## bulk SiGe (F-43m) in which P substitutes for 6.25% of the Si (N_P = 1.5×10²¹ cm⁻³), ordered alloy, neutral dopants in a periodic supercell, undoped r2SCAN lattice parameters, without SOC
TASK on r2SCAN geometries results
remark: not checked against measurements
Fermi velocity relative to that of the undoped band, corrected for supercell zone folding: 0.97
unfolded spectral weight at the Fermi wave vector kF: 85 %
P-projected weight of the band at EF: 9.4 %
host band weight on the substitution site before doping (at the Fermi surface): 3.0 %

## Bi-doped 3C-SiC (F-43m) with 3.7% of the C sites substituted (1.8×10²¹ cm⁻³), neutral dopants arranged periodically, fixed undoped r2SCAN cell, without spin-orbit interaction
TASK on r2SCAN geometries results
remark: not checked against measurements
Fermi velocity relative to that of the undoped band, corrected for supercell zone folding: 1.03
unfolded spectral weight at the Fermi wave vector kF: 71 %
Bi-projected weight of the band at EF: 5.1 %
host band weight on the substitution site before doping (at the Fermi surface): 1.1 %

## heavily doped Ge (Fd-3m) with Al substituting for 1.56% of the host atoms (6.8×10²⁰ cm⁻³), periodic dopants in the neutral charge state, undoped r2SCAN lattice vectors, spin-orbit effects omitted, bottom of the conduction band taken at L
DFT-r2SCAN results
remark: not checked against measurements
Fermi velocity relative to that of the undoped band, corrected for supercell zone folding: 0.99
unfolded spectral weight at the Fermi wave vector kF: 96 %
Al-projected weight of the band at EF: 1.6 %
host band weight on the substitution site before doping (at the Fermi surface): 1.6 %

## B-doped 3C-SiC (F-43m) with 3.12% of the Si sites substituted (1.5×10²¹ cm⁻³), neutral dopants arranged periodically, fixed undoped r2SCAN cell, without spin-orbit interaction
LAK on r2SCAN geometries results
remark: not checked against measurements
Fermi velocity relative to that of the undoped band, corrected for supercell zone folding: 1
unfolded spectral weight at the Fermi wave vector kF: 95 %
B-projected weight of the band at EF: 1.9 %
host band weight on the substitution site before doping (at the Fermi surface): 0.9 %

## tin-doped InP (F-43m) with a dopant concentration of 7.3×10²⁰ atoms/cm³ (3.7% of the indium replaced), periodic doping, neutral charge state, lattice vectors held at pristine r2SCAN+rVV10 values, SOC off
HSE06 on r2SCAN geometries results
remark: not checked against measurements
Fermi velocity relative to that of the undoped band, corrected for supercell zone folding: 1
unfolded spectral weight at the Fermi wave vector kF: 91 %
Sn-projected weight of the band at EF: 10 %
host band weight on the substitution site before doping (at the Fermi surface): 2.2 %

## niobium-doped 2H-WS2 (P63/mmc) at a doping level of 3.7×10²⁰ atoms/cm³ (2% W-site substitution), bulk layered structure, periodically repeated neutral impurities, r2SCAN+rVV10 lattice of the pure host, spin-orbit coupling not included
LAK on r2SCAN+rVV10 geometries results
remark: not checked against measurements
Fermi velocity relative to that of the undoped band, corrected for supercell zone folding: 0.98
unfolded spectral weight at the Fermi wave vector kF: 89 %
Nb-projected weight of the band at EF: 4.1 %
host band weight on the substitution site before doping (at the Fermi surface): 1.4 %

## SiGe (F-43m) with C on 3.12% of the Si sites (7.3×10²⁰ cm⁻³), ordered alloy, periodic array of neutral dopants, at the undoped r2SCAN lattice, no spin-orbit coupling
HSE06 on r2SCAN geometries results
remark: not checked against measurements
conduction band velocity normalized to the undoped band's at the level one electron per dopant would reach (corrected for the dopant array's band folding): 0.92
Bloch character of the unfolded conduction band at the filling level for one electron per dopant atom: 74 %
projection of the conduction band onto C atoms at the Fermi energy for one electron per dopant atom: 4.8 %
projected weight of the undoped conduction band on the atom to be replaced, at the level one electron per dopant would reach: 1.5 %

## P63mc ZnO containing 1.2×10²¹ cm⁻³ of Al_Zn substitutional defects (2.78% of Zn sites), neutral dopants arranged periodically, fixed undoped r2SCAN cell, without spin-orbit interaction
TASK on r2SCAN geometries results
remark: not checked against measurements
Fermi velocity relative to that of the undoped band, corrected for supercell zone folding: 1
unfolded spectral weight at the Fermi wave vector kF: 99 %
Al-projected weight of the band at EF: 0.6 %
host band weight on the substitution site before doping (at the Fermi surface): 1.2 %

## P63mc GaN containing 1.2×10²¹ cm⁻³ of O_N substitutional defects (2.78% of N sites), neutral dopants arranged periodically, fixed undoped r2SCAN cell, without spin-orbit interaction
HSE06 on r2SCAN geometries results
remark: not checked against measurements
Fermi velocity relative to that of the undoped band, corrected for supercell zone folding: 1.01
unfolded spectral weight at the Fermi wave vector kF: 85 %
O-projected weight of the band at EF: 4.5 %
host band weight on the substitution site before doping (at the Fermi surface): 1.8 %

## SiGe (F-43m) with In on 1.56% of the Ge sites (3.7×10²⁰ cm⁻³), ordered alloy, periodic array of neutral dopants, at the undoped r2SCAN lattice, no spin-orbit coupling
DFT-r2SCAN results
remark: not checked against measurements
Fermi velocity relative to that of the undoped band, corrected for supercell zone folding: 0.95
unfolded spectral weight at the Fermi wave vector kF: 83 %
In-projected weight of the band at EF: 5.3 %
host band weight on the substitution site before doping (at the Fermi surface): 0.9 %

## β-Ga2O3 (C2/m) with Ta on 4.17% of the Ga sites (1.6×10²¹ cm⁻³), periodic array of neutral dopants, site beside 6 O, at the undoped r2SCAN lattice, no spin-orbit coupling
DFT-r2SCAN results
remark: not checked against measurements
Fermi velocity relative to that of the undoped band, corrected for supercell zone folding: 0.96
unfolded spectral weight at the Fermi wave vector kF: 95 %
Ta-projected weight of the band at EF: 2.2 %
host band weight on the substitution site before doping (at the Fermi surface): 2.0 %

## germanium-doped GaAs (F-43m) with a dopant concentration of 3.4×10²⁰ atoms/cm³ (1.56% of the arsenic replaced), neutral dopants arranged periodically, fixed undoped r2SCAN cell, without spin-orbit interaction
DFT-r2SCAN results
remark: not checked against measurements
Fermi velocity relative to that of the undoped band, corrected for supercell zone folding: 0.97
unfolded spectral weight at the Fermi wave vector kF: 88 %
Ge-projected weight of the band at EF: 5.1 %
host band weight on the substitution site before doping (at the Fermi surface): 1.1 %

## heavily doped Si (Fd-3m) with Ge substituting for 1.85% of the host atoms (9.2×10²⁰ cm⁻³), neutral dopants arranged periodically, fixed undoped r2SCAN cell, without spin-orbit interaction
HSE06 on r2SCAN geometries results
remark: not checked against measurements
conduction band velocity normalized to the undoped band's at the level one electron per dopant would reach (corrected for the dopant array's band folding): 1
Bloch character of the unfolded conduction band at the filling level for one electron per dopant atom: 100 %
projection of the conduction band onto Ge atoms at the Fermi energy for one electron per dopant atom: 2.1 %
projected weight of the undoped conduction band on the atom to be replaced, at the level one electron per dopant would reach: 1.9 %

## Te-doped 3C-SiC (F-43m) with 6.25% of the C sites substituted (3.0×10²¹ cm⁻³), neutral dopants arranged periodically, fixed undoped r2SCAN cell, without spin-orbit interaction
LAK on r2SCAN geometries results
remark: not checked against measurements; the mass is rough, as the band is strongly mixed
Fermi velocity relative to that of the undoped band, corrected for supercell zone folding: 1.04

## heavily doped Ge (Fd-3m) with In substituting for 0.463% of the host atoms (2.0×10²⁰ cm⁻³), periodic dopants in the neutral charge state, undoped r2SCAN lattice vectors, spin-orbit effects omitted, bottom of the conduction band taken at L
TASK on r2SCAN geometries results
remark: not checked against measurements
Fermi velocity relative to that of the undoped band, corrected for supercell zone folding: 0.98
unfolded spectral weight at the Fermi wave vector kF: 92 %
In-projected weight of the band at EF: 1.8 %
host band weight on the substitution site before doping (at the Fermi surface): 0.5 %

## GaN in the P63mc structure containing 6.1×10²⁰ beryllium impurities per cubic centimeter on 1.39% of the gallium lattice positions, neutral dopants arranged periodically, fixed undoped r2SCAN cell, without spin-orbit interaction
DFT-r2SCAN results
remark: not checked against measurements
Fermi velocity relative to that of the undoped band, corrected for supercell zone folding: 0.98
unfolded spectral weight at the Fermi wave vector kF: 81 %
Be-projected weight of the band at EF: 0.4 %
host band weight on the substitution site before doping (at the Fermi surface): 0.3 %

## InAs (F-43m) with 6.25% of the In atoms replaced by Tl (1.1×10²¹ cm⁻³), periodic impurity array (q = 0), undoped r2SCAN+rVV10 latt. params., w/o SOC
DFT-r2SCAN results
remark: not checked against measurements
conduction band velocity normalized to the undoped band's at the level one electron per dopant would reach (corrected for the dopant array's band folding): 0.99
Bloch character of the unfolded conduction band at the filling level for one electron per dopant atom: 89 %
projection of the conduction band onto Tl atoms at the Fermi energy for one electron per dopant atom: 8.9 %
projected weight of the undoped conduction band on the atom to be replaced, at the level one electron per dopant would reach: 3.4 %

## SnO2:Zr (P42/mnm, 6.25% of the Sn sublattice, [Zr] = 1.7×10²¹ cm⁻³), neutral dopants arranged periodically, fixed undoped r2SCAN cell, without spin-orbit interaction
DFT-r2SCAN results
remark: not checked against measurements
conduction band velocity normalized to the undoped band's at the level one electron per dopant would reach (corrected for the dopant array's band folding): 0.98
Bloch character of the unfolded conduction band at the filling level for one electron per dopant atom: 92 %
projection of the conduction band onto Zr atoms at the Fermi energy for one electron per dopant atom: 1.0 %
projected weight of the undoped conduction band on the atom to be replaced, at the level one electron per dopant would reach: 3.2 %

## InAs (F-43m) with Bi on 3.12% of the As sites (5.6×10²⁰ cm⁻³), periodic array of neutral dopants, at the undoped r2SCAN+rVV10 lattice, no spin-orbit coupling
HSE06 on r2SCAN geometries results
remark: not checked against measurements
conduction band velocity normalized to the undoped band's at the level one electron per dopant would reach (corrected for the dopant array's band folding): 1.01
Bloch character of the unfolded conduction band at the filling level for one electron per dopant atom: 97 %
projection of the conduction band onto Bi atoms at the Fermi energy for one electron per dopant atom: 1.2 %
projected weight of the undoped conduction band on the atom to be replaced, at the level one electron per dopant would reach: 1.2 %

## Si3Ge (P-4m2 phase) in which phosphorus substitutes for 2.08% of the germanium (2.5×10²⁰ P atoms per cubic centimeter), ordered alloy, neutral dopants in a periodic supercell, undoped r2SCAN lattice parameters, without SOC
LAK on r2SCAN geometries results
remark: not checked against measurements
Fermi velocity relative to that of the undoped band, corrected for supercell zone folding: 0.98
unfolded spectral weight at the Fermi wave vector kF: 95 %
P-projected weight of the band at EF: 2.9 %
host band weight on the substitution site before doping (at the Fermi surface): 0.9 %

## monoclinic Ga2O3 (β phase, C2/m) with a substitutional Sn density of 9.5×10²⁰/cm³ (2.5% of the Ga lattice sites), neutral impurity under periodic boundary conditions, site surrounded by 6 O, cell held at the undoped r2SCAN lattice, without spin-orbit coupling
HSE06 on r2SCAN geometries results
remark: not checked against measurements
Fermi velocity relative to that of the undoped band, corrected for supercell zone folding: 1.02
unfolded spectral weight at the Fermi wave vector kF: 96 %
Sn-projected weight of the band at EF: 5.1 %
host band weight on the substitution site before doping (at the Fermi surface): 1.3 %

## Fd-3m silicon host with tellurium impurities at 3.12% occupancy of the Si site (1.5×10²¹ cm⁻³), neutral dopants arranged periodically, fixed undoped r2SCAN cell, without spin-orbit interaction
HSE06 on r2SCAN geometries results
remark: not checked against measurements; the mass is rough, as the band is strongly mixed
Fermi velocity relative to that of the undoped band, corrected for supercell zone folding: 1

## 4H-SiC (P63mc) with Sb on 6.25% of the Si sites (3.0×10²¹ cm⁻³), periodic array of neutral dopants, site beside 4 C (quasi-cubic), at the undoped r2SCAN lattice, site symmetry 3m, no spin-orbit coupling
DFT-r2SCAN results
remark: not checked against measurements; another form is close in energy, and other methods may prefer it
Fermi velocity relative to that of the undoped band, corrected for supercell zone folding: 0.98
unfolded spectral weight at the Fermi wave vector kF: 94 %
Sb-projected weight of the band at EF: 20 %
host band weight on the substitution site before doping (at the Fermi surface): 4.5 %

## Si3Ge (P-4m2) doped with boron to 2.5×10²⁰ cm⁻³ (0.694% of the silicon sites), ordered alloy, periodic array of neutral dopants, site beside 4 Si, at the undoped r2SCAN lattice, site symmetry -42m, no spin-orbit coupling
TASK on r2SCAN geometries results
remark: not checked against measurements; another form is close in energy, and other methods may prefer it
Fermi velocity relative to that of the undoped band, corrected for supercell zone folding: 0.99
unfolded spectral weight at the Fermi wave vector kF: 99 %
B-projected weight of the band at EF: 0.9 %
host band weight on the substitution site before doping (at the Fermi surface): 0.5 %

## ZnO in the P63mc structure containing 5.9×10²⁰ gallium impurities per cubic centimeter on 1.39% of the zinc lattice positions, neutral dopants arranged periodically, fixed undoped r2SCAN cell, without spin-orbit interaction
LAK on r2SCAN geometries results
remark: not checked against measurements
Fermi velocity relative to that of the undoped band, corrected for supercell zone folding: 1
unfolded spectral weight at the Fermi wave vector kF: 99 %
Ga-projected weight of the band at EF: 1.2 %
host band weight on the substitution site before doping (at the Fermi surface): 0.7 %

## SnO2 (P42/mnm) with Si on 3.12% of the Sn sites (8.6×10²⁰ cm⁻³), periodic array of neutral dopants, at the undoped r2SCAN lattice, no spin-orbit coupling
TASK on r2SCAN geometries results
remark: not checked against measurements
conduction band velocity normalized to the undoped band's at the level one electron per dopant would reach (corrected for the dopant array's band folding): 0.99
Bloch character of the unfolded conduction band at the filling level for one electron per dopant atom: 98 %
projection of the conduction band onto Si atoms at the Fermi energy for one electron per dopant atom: 0.6 %
projected weight of the undoped conduction band on the atom to be replaced, at the level one electron per dopant would reach: 1.7 %

## Si (Fd-3m) with C on 1.85% of the Si sites (9.2×10²⁰ cm⁻³), periodic array of neutral dopants, at the undoped r2SCAN lattice, no spin-orbit coupling
DFT-r2SCAN results
remark: not checked against measurements
conduction band velocity normalized to the undoped band's at the level one electron per dopant would reach (corrected for the dopant array's band folding): 0.95
Bloch character of the unfolded conduction band at the filling level for one electron per dopant atom: 92 %
projection of the conduction band onto C atoms at the Fermi energy for one electron per dopant atom: 3.1 %
projected weight of the undoped conduction band on the atom to be replaced, at the level one electron per dopant would reach: 1.9 %

## Zr-doped β-Ga2O3 (C2/m, 4.17% of Ga sites substituted, 1.6×10²¹ cm⁻³), periodically repeated neutral dopants, site with 6 O neighbors and point symmetry m, r2SCAN lattice constants of the pristine host, no SOC
LAK on r2SCAN geometries results
remark: not checked against measurements
Fermi velocity relative to that of the undoped band, corrected for supercell zone folding: 0.98
unfolded spectral weight at the Fermi wave vector kF: 95 %
Zr-projected weight of the band at EF: 1.2 %
host band weight on the substitution site before doping (at the Fermi surface): 2.1 %

## GaAs (F-43m) with N on 1.56% of the As sites (3.4×10²⁰ cm⁻³), periodic array of neutral dopants, at the undoped r2SCAN lattice, no spin-orbit coupling
DFT-r2SCAN results
remark: not checked against measurements
conduction band velocity normalized to the undoped band's at the level one electron per dopant would reach (corrected for the dopant array's band folding): 0.96
Bloch character of the unfolded conduction band at the filling level for one electron per dopant atom: 95 %
projection of the conduction band onto N atoms at the Fermi energy for one electron per dopant atom: 2.1 %
projected weight of the undoped conduction band on the atom to be replaced, at the level one electron per dopant would reach: 0.6 %

## Si3Ge (P-4m2) doped with aluminum to 2.5×10²⁰ cm⁻³ (0.694% of the silicon sites), ordered alloy, periodic array of neutral dopants, site beside 2 Si and 2 Ge, at the undoped r2SCAN lattice, site symmetry mm2, no spin-orbit coupling
LAK on r2SCAN geometries results
remark: not checked against measurements; another form is close in energy, and other methods may prefer it
Fermi velocity relative to that of the undoped band, corrected for supercell zone folding: 0.97
unfolded spectral weight at the Fermi wave vector kF: 92 %
Al-projected weight of the band at EF: 1.6 %
host band weight on the substitution site before doping (at the Fermi surface): 0.5 %

## tin-doped SiGe (F-43m) with a dopant concentration of 2.2×10²⁰ atoms/cm³ (0.926% of the germanium replaced), ordered alloy, neutral dopants in a periodic supercell, undoped r2SCAN lattice parameters, without SOC
LAK on r2SCAN geometries results
remark: not checked against measurements
conduction band velocity normalized to the undoped band's at the level one electron per dopant would reach (corrected for the dopant array's band folding): 0.99
Bloch character of the unfolded conduction band at the filling level for one electron per dopant atom: 99 %
projection of the conduction band onto Sn atoms at the Fermi energy for one electron per dopant atom: 0.6 %
projected weight of the undoped conduction band on the atom to be replaced, at the level one electron per dopant would reach: 0.5 %

## heavily doped Ge (Fd-3m) with Tl substituting for 1.56% of the host atoms (6.8×10²⁰ cm⁻³), periodic dopants in the neutral charge state, undoped r2SCAN lattice vectors, spin-orbit effects omitted, bottom of the conduction band taken at L
TASK on r2SCAN geometries results
remark: not checked against measurements
Fermi velocity relative to that of the undoped band, corrected for supercell zone folding: 0.99
unfolded spectral weight at the Fermi wave vector kF: 81 %
Tl-projected weight of the band at EF: 6.0 %
host band weight on the substitution site before doping (at the Fermi surface): 1.6 %